Within rev-vdW-DF2, TiCpN adsorbed on N/Ti-terminated TiN(100) (remark: this method missed its lab check) is found to have a formation energy (against Ti(s), CH4(g), NH3(g) and H2(g)) of 4.37 eV.
H2O adsorbed on a full inhibitor layer of 3-hexyne (bound by hexyne + H* → C6H11*; 2.7 per nm²) on amorphous TiO2 with 4.1 OH per nm² (1.46 nm² cell) was studied in transition-state theory on rev-vdW-DF2//r2SCAN+rVV10 (remark: r2SCAN+rVV10 missed its lab check on layers' densities and losses; one patch of a glass that a learned potential made), where its Arrhenius activation energy of molecular desorption (250 °C) equals 0.63 eV, its log10 of the rate constant of molecular desorption in s⁻¹ (150 °C) equals 8.7, its log10 of the rate constant of molecular desorption in s⁻¹ (250 °C) equals 10.2, its log10 of the rate constant of molecular desorption in s⁻¹ (350 °C) equals 11.1 and its log10 of the rate constant of molecular desorption in s⁻¹ (450 °C) equals 11.8.
a pair of neutral Ti and Bi atoms in vacuum (lowest electronic state found) was studied in scalar-relativistic r2SCAN, where its highest occupied orbital energy (0.3 Å apart) equals -2.16 eV, its highest occupied orbital energy (0.35 Å apart) equals -2.11 eV, its highest occupied orbital energy (0.4 Å apart) equals -3.78 eV, its highest occupied orbital energy (0.45 Å apart) equals -4.07 eV, its highest occupied orbital energy (0.5 Å apart) equals -4.23 eV and its highest occupied orbital energy (0.6 Å apart) equals -3.73 eV.
Within DD-r2SCAN, Ir on Si's site in diamond cubic Si (Fd-3m) (in its lowest form at each charge) is found to have a relaxation volume (charge 0) of -2.8 Å³, a slope of the formation energy with tensile biaxial strain in the (001) plane (charge 0) of 22 meV/%, a slope of the formation energy with tensile strain under uniaxial stress along [110] (charge 0, minimum over orientations) of -16 meV/% and a slope of the formation energy with tensile strain under uniaxial stress along [110] (charge 0, maximum over orientations) of 37 meV/%.
interstitial H in amorphous In-Ga-O with an In/Ga atomic ratio of 3/1 (180-atom sample no. 1, Fermi level at the conduction band minimum, against ½H2) was studied in HSE06 hybrid DFT (remark: a learned potential made the glass; the activation energy is too high, to judge by measurements), where its lowest formation energy plus long-range migration barrier (charge +1) equals -0.10 eV.
The reaction HfCpCl3 → Hf(C5H5)Cl2* + Cl* (HfCpCl3 = trichloro(cyclopentadienyl)hafnium) at a full inhibitor layer of acetic acid (bound by AcOH → C2H3O2* + ½ H2; 7.6 per nm²) on clean Ru(0001) (1.57 nm² cell, gas at 10 Pa) was studied in transition-state theory on rev-vdW-DF2//r2SCAN+rVV10 (remark: not checked against measurements; from a constrained structure, not a true saddle; the inhibitors move aside, over an unknown barrier; with estimated vibrations), where its log10 of the rate constant of the reaction from the adsorbed state in s⁻¹ (250 °C) equals -41.3.
Within DFT (PBEsol), the band of the antisymmetric N-H stretch of weakly hydrogen-bonded NH2 bonded to Si (2 modes per cell) at the reacting site before the step N-H* + SiMe3Cl → N-SiMe3* + HCl on β-Si3N4(0001) with 6.0 NH2 and 6.0 NH per nm² (1.5 nm² cell) (remark: not checked against measurements) is found to have an infrared intensity (per cell, field normal to the surface) of 15 km/mol.
Within r2SCAN meta-GGA, an O atom (bonded to 1 In and 3 Zn; 3.76 Å from the defect) at an O vacancy (charge 0; the missing O was bonded to 1 In, 1 Ga and 2 Zn; nearest metals In at 1.5 Å, Ga at 1.8 Å, Zn at 2.2 Å, Zn at 2.7 Å and Ga at 3.5 Å) in amorphous InGaZnO4 (cooled at 3 K/ps) (remark: such values missed their lab check; a learned potential made the glass; includes a lasting rearrangement of the glass; the sign means little, as η is near 1) is found to have a quadrupole coupling C_Q of ¹⁷O of 1.98 MHz and a field-gradient asymmetry η of 0.92.
gaseous Mo(NtBu)2F2⁺ (doublet, cation of: bis(tert-butylimido)difluoromolybdenum) was studied in ωB97X-D3(BJ), where its Mo-N distance (center to ligand) equals 1.727 Å, its Mo-F distance (center to ligand) equals 1.836 Å, its F-Mo-F angle equals 118 degrees, its F-Mo-N angle equals 110 degrees and its N-Mo-N angle equals 98 degrees.
a free-standing HfO2 slab (parent phase: monoclinic P21/c, orientation: (100), cation layers: 6) (at -1.5% biaxial strain, bare) was studied in r2SCAN+rVV10 (remark: not checked against measurements), where its in-plane stress along the cell's 5.11 Å edge (of the equally strained bulk crystal, positive if tensile) equals -7.64 GPa, its in-plane stress perpendicular to the cell's 5.11 Å edge (of the equally strained bulk crystal, positive if tensile) equals -4.98 GPa, its in-plane shear stress magnitude along the cell's 5.11 Å edge (of the equally strained bulk crystal) equals 0.02 GPa, its surface stress along the cell's 5.11 Å edge (positive if tensile) equals 1.56 N/m, its surface stress perpendicular to the cell's 5.11 Å edge (positive if tensile) equals -0.53 N/m and its magnitude of the shear surface stress along the cell's 5.11 Å edge equals 0.01 N/m.
Within r2SCAN+rVV10, the reaction [C5H7O2]* + AlMe2(OiPr) → Me* + [C5H7O2]AlMe(OiPr)* (AlMe2(OiPr) = isopropoxodimethylaluminium) at a full inhibitor layer of acetylacetone (enol) (bound by Hacac + OH* → C5H7O2* + H2O; 3.6 per nm²) on a-Al2O3 with a surface OH coverage of 7.2 per nm² (1.11 nm² cell) (remark: not checked against measurements; a product has no bond to the surface, and might desorb; one patch of a glass that a learned potential made; the slab has a lower form) is found to have a reaction energy (from the separated reactants to the adsorbed products) of -2.33 eV.
cleavage of the Si–O bond in Si(OSiH3)2(CH3)-OSiH3, a molecular model of low-k organosilicate glass, by aqueous NH3 (3 further explicit waters, etchant at 1 mol/L, associative path) was studied in ωB97M-V/SMD//B3LYP-D4 (remark: this method missed its lab check), where its gas-phase electronic part of the Gibbs energy barrier at 25 °C equals 55.8 kJ/mol, its continuum solvation part of the Gibbs energy barrier at 25 °C equals -1.5 kJ/mol, its zero-point part of the Gibbs energy barrier at 25 °C equals 16.2 kJ/mol, its thermal enthalpy part of the Gibbs energy barrier at 25 °C equals -6.9 kJ/mol and its entropic (-TΔS) part of the Gibbs energy barrier at 25 °C equals 71.6 kJ/mol.
Vacancy-trapped nitrogen in aluminum (Fm-3m, No. 225) (vacancies in equilibrium, under 1 bar each of NH3 and H2, if no compound forms) was studied in PBEsol on rescaled r2SCAN geometries (remark: not checked against measurements; a site further from the vacancy may bind it more), where its log10 of the solubility in N atoms per host atom (100 °C) equals -8.5 and its log10 of the solubility in N atoms per host atom (400 °C) equals -3.6.
Cl on O's site in β-Ga2O3 (C2/m) (charge +1, on the O site with 3 Ga at 1.84 to 1.94 Å) was studied in r2SCAN meta-GGA (remark: such values missed their lab check, which had only other elements), where its initial-state Ga 2p binding-energy shift from the perfect crystal (one atom 2.3 Å from the defect's centre) equals 1.11 eV, its initial-state Ga 2p binding-energy shift from the perfect crystal (mean over 2 atoms 2.4 Å from the defect's centre) equals 0.78 eV and its initial-state Ga 2p binding-energy shift from the perfect crystal (mean over 2 atoms 3.1 Å from the defect's centre) equals 0.34 eV.
Within scalar-relativistic ωB97M-V, an isolated pair of neutral Ga and Ir atoms (lowest electronic state found, relative to the separate atoms) (remark: not checked against measurements; lacks spin-orbit coupling, which matters here) is found to have an interaction energy (1 Å apart) of 177.2 eV, an interaction energy (1.1 Å apart) of 110.9 eV, an interaction energy (1.2 Å apart) of 69.70 eV, an interaction energy (1.3 Å apart) of 43.54 eV, an interaction energy (1.4 Å apart) of 26.52 eV and an interaction energy (1.5 Å apart) of 15.53 eV.
rutile-structured TiO2 ((111) film clamped to the lattice of WO2, space group C2/c, the ideal rutile cell's axes a ≤ b, single domain at 0 K and fixed strain) was studied in DFT-LDA (remark: the same calculation in r2SCAN+rVV10 missed its lab check; undoped rutile TiO2 comes out much too soft), where its lowest principal static permittivity equals 41.4, its middle principal static permittivity equals 76.8 and its highest principal static permittivity equals 135.